Calculated properties

According to optB88-vdW, tetragonal Ba$_4$Rh$_2$AgAuN$_2$ (P4/mmm, #123) (P4/mmm order with 0% unlike pairs) has a calculated VBM–CBM gap of 0.00 eV. According to LDA, monoclinic C$_7$H$_{11}$NO$_4$ (P2$_1$, #4) (remark: doubtful) has a conduction-band effective mass of 3.31 m₀. According to PBEsol, rhombohedral BaBi$_2$HfO$_6$ (R3, #146) (+2.25% shear strain between [0001] and [1-100]) has a total energy per atom referenced to zero strain of 0.643 meV atom⁻¹ and a shear stress σ$_s$ of 0.612 GPa. According to MACE-MPA-0 (machine-learned potential), Ir6Pt (C2/m) has a formation energy per atom of 0.03 eV atom⁻¹. At the PET-MAD-S 1.6 (machine-learned potential) level, monoclinic Cs$_2$Li$_4$Ac$_2$BiSb$_3$ (Cm, #8) shows an atomic volume of 34.4 Å3/atom. At the MEAM (force field) level, orthorhombic Fe$_4$CoNi$_3$ (Fmm2, #42) (remark: not the ground state) shows a Debye temperature (elastic) of 424.6 K. At the rVV10 level, triclinic C$_{10}$HgMn$_2$O$_{10}$ (P$\bar{1}$, #2) (at 3 GPa) shows a m$_h$* (harmonic average over directions) of 3.147 m₀. At the r2SCAN+rVV10 level, rhombohedral ordered CGe$_{0.5}$Si$_{0.5}$ (R3m, #160) shows an atomic volume of 12.0 Å3/atom. According to r2SCAN, Sb2Te3 (R-3c) has a density of 5.732 g/cm^3, an avg. NN distance r$_{NN}$ of 3.023 angstrom, a lattice parameter a of 7.683 angstrom, a lattice parameter c of 21.30 angstrom and an average distance from the Te site to its 4 nearest neighbors of 3.082 angstrom. When Sb2Te3 (R-3m) is measured, the density is 6.5 g/cm³ (300 K). According to PBEsol, InAl2As3 (Imm2) (+1% uniaxial strain along [001]) has a maximum distance from As to its first-shell neighbors of 2.639 angstrom and an average Poisson strain of -0.337 %. At the PBEsol level, RhAu3Cu4 (I4/mmm) shows a c$_{33}$ of 192.0 GPa, a c$_{44}$ of 96.15 GPa, a Poisson's ratio (Voigt–Reuss–Hill average) of 0.372, a polycrystalline longitudinal elastic wave velocity v$_l$ of 4.196 km/s, an isotropic aggregate V$_S$ of 1.891 km/s and a Debye temperature (elastic) of 265.1 K. According to HSE06, hexagonal Hf$_4$Si$_2$GeZn (P$\bar{6}$m2, #187) has an electronic DOS in a window of about ±0.2 eV centered on the Fermi energy of 0.469 states/eV per atom, a VRH shear modulus G of 33.74 GPa, an E$_{Hill}$ of 91.64 GPa, a c$_{11}$ of 124.7 GPa, a c$_{12}$ of 92.97 GPa and a c$_{13}$ of 94.12 GPa. According to HSE06, Hg2CdTe3 (I4/mmm) has a calculated VBM–CBM gap of 0.00 eV. At the PET-MAD-S 1.6 (machine-learned potential) level, tetragonal Pb$_2$SnZnSe$_4$ (P4/mmm, #123) shows a B$_0$ of 48 GPa. According to r2SCAN, orthorhombic FePt$_2$Pd (Pmmm, #47) (on the lattice of FePt2Ni) has an electronic DOS in a window of about ±0.2 eV centered on the Fermi energy of 0.648 states/eV per atom, a mean magnitude of the group velocity on the Fermi surface of 4.645 10⁵ m/s, a spin polarization near E$_F$ of -17.53 %, a maximum spin magnetic moment on a single atom of 3.368 μ_B and a μ$_{orb}$ of the most magnetic element of 0.071 μ_B. According to LDA, orthorhombic LaY$_2$RhPd$_2$Ge$_3$ (Amm2, #38) has a formation energy per atom of -0.96 eV atom⁻¹.